Computed values

compound & system & method & remark & result \\
\hline
bare Si(100), with buckled dimers (p(2×2)) & reaction GaMe3 → GaMe2* + Me* (dissociative adsorption), 1.18 nm² cell & rev-vdW-DF2//r²SCAN+rVV10 & not checked against measurements & adsorption energy E$_{ads}$ of the reactant (negative = exothermic) -0.53 eV; E(product) − E(separated reactants) -2.72 eV \\
SiO$_2$ (amorphous, OH surface density 4.1/nm²) & etch step (*O)2SiF2 + CH3F(g) → (*O)SiF3 + *OCH3 (CH3F breaking the Si-O back bond; once the site has reacted with 1 HF), at the Si that starts bonded to F at 1.57, F at 1.58, O at 1.60 and O at 1.61 Å, whose 1.61 Å bond breaks, 1.45 nm² cell & HSE06-D3(BJ)//r²SCAN+rVV10 with a CCSD(T) cluster correction & not checked against measurements; one patch of a glass that a learned potential made; one site of one small amorphous model; the surface is metastable, as it has a lower form & adsorption energy E$_{ads}$ before reaction (negative = exothermic) -0.36 eV; energy change on forming the product from the separated reactants -0.45 eV \\
β-phase Si$_3$N$_4$(0001) with surface group densities of 6.0 nm⁻² (NH$_2$) and 6.0 nm⁻² (NH) & reaction N-H* + SiH(NMe2)3 → N-Si(NMe2)3* + H2 (first ligand exchange), 1.50 nm² cell & ωB97M-V//r²SCAN+rVV10 with a CCSD(T) cluster correction & not checked against measurements & E$_{ads}$ before reaction (negative = bound) -0.69 eV; energy change on going from the separated reactants to the separated products -0.81 eV; ΔE$_{rxn}$ from the separated reactants to the adsorbed products, prior to desorption -0.28 eV \\
clean Si(001)-2x1 surface whose first and second atomic layers are Ge & reaction SiH2Cl2(g) → SiH2Cl* + Cl* (dissociative adsorption; the two halves go to facing atoms of two dimer rows) at whichever two nearby dimer atoms give the lowest path (bare Ge and bare Ge), 2.36 nm² cell & RPBE//r²SCAN+rVV10 & not checked against measurements & E$_{ads}$ before reaction (negative = bound) 0.19 eV; E(product) − E(separated reactants) -0.29 eV \\
bilayer-stepped 4H-SiC(000$\bar{1}$), otherwise H-saturated & reaction SiCl2(g) → SiCl2* (addition to dangling bonds; the Si atom bridges the two sites) at an atom of a step's edge and the lower terrace's nearest (bare Si and bare C), 2.62 nm² cell & r²SCAN+rVV10 & not checked against measurements; one of the step's bonds has already formed & E$_{ads}$ before reaction (negative = bound) -1.79 eV \\